## MnNiZn (I4mm, No. 107)
r²SCAN results
V/N: 12.7 Å³/atom